compound & space group & case & functional & remark & result \\
\hline
the second transition state in the aqueous cleavage of the Si-N bond of SiF-NH at a corner of the cage Si4(NH)6, whose other corners bear H (a cluster model of silicon nitride) by water & - & 3 further explicit waters, in pure water, associative path; at this point: Si-N breaks & B3LYP-D4/C-PCM & - & Si-N distance (bond to the leaving group) 2.476 Å; magnitude of the imaginary frequency 141 cm-1 \\
In-Ga-O in the amorphous phase (In:Ga at. ratio 2:1) & - & O atom (neighbours Ga at 1.80 Å (which has 4 O), Ga at 1.81 Å (4 O); 1.99 Å from the defect) at an O vacancy (charge 0; the missing O was bonded to 2 In and 1 Ga; nearest metals In at 1.7 Å, In at 1.7 Å, Ga at 2.6 Å, Ga at 3.1 Å and Ga at 3.3 Å) & r2SCAN meta-GGA & such values missed their lab check; a learned potential made the glass; it may ionize in a larger cell; the sign means little, as η is near 1 & quadrupole coupling C_Q of ¹⁷O -4.26 MHz; field-gradient asymmetry η 0.88 \\
tantalum & Im$\bar{3}$m, cubic & random distribution of interstitial oxygen, 6.0 per 100 lattice sites, atoms at rest, averaged over directions & LDA + Kubo-Greenwood on PBEsol geometries & not checked against measurements & residual resistivity 28.1 μΩ cm; residual resistivity per defect concentration 4.7 μΩ cm per % of sites \\
Mn_Ni at the Σ3 (111)[1$\bar{1}$0] STGB in CsCl-type NiAl & - & one solute atom per 0.57 nm² & DFT (PBEsol) & not checked against measurements & segregation energy from a substitutional site in bulk NiAl (negative if bound) (most stable site) -0.28 eV \\
antipolar orthorhombic ZrO$_{2}$ (space group Pbca) in which aluminum and silicon substitute for 12.5% and 6.25% of the cations, respectively, and 3.12% of the oxygen sites are left empty to compensate & - & stress-free, one quasi-random Zr26Al4Si2O62 cell & r2SCAN+rVV10 & - & effective coordination number of Al 5.5; mean bond length of Al 1.935 Å; effective coordination number of Zr 6.5; mean bond length of Zr 2.135 Å; effective coordination number of Si 4.2; mean bond length of Si 1.680 Å \\
silicon & Fd$\bar{3}$m, cubic & under a constant hydrostatic tension of 2 GPa, in shear on (111) along [11-2], other stresses relaxed, stress and strain counted from the hydrostatic state & r2SCAN meta-GGA & - & distance between the Si-Si neighbours that the load stretches most (at 38.5% shear strain) 2.447 Å; distance between the Si-Si neighbours that the load stretches most (at 42% shear strain) 2.455 Å; distance between the Si-Si neighbours that the load stretches most (at 45.5% shear strain) 2.463 Å \\
carbon at the coincidence-lattice interface between Ru(0001) and the N-terminated (0001) face of WC-type TaN & - & one solute atom per 1.01 nm², matched at 16:13 surface cells, rotated by 13.9°, TaN strained by 2.2% and 2.2% & r2SCAN meta-GGA & not checked against measurements; an idealized interface, with no sites tried inside the TaN; the fracture surfaces are metastable & free-surface segregation energy from an interstitial site in bulk Ru (negative if bound) (solute on the Ru fracture surface) -1.71 eV \\
gas-phase ion-pair formation e⁻ + GaMe3(CO) → GaMe3⁻ + CO⁺ + e⁻ & - & - & PBE0-D3(BJ)//ωB97X-D3(BJ) & not checked against measurements & thermochemical threshold energy at 0 K 14.29 eV \\